Computed values

## AlAu2Mg in No. 194, Al-site Zn, 1 out of 8
DFT-PBE results
substitution energy: 0.32 eV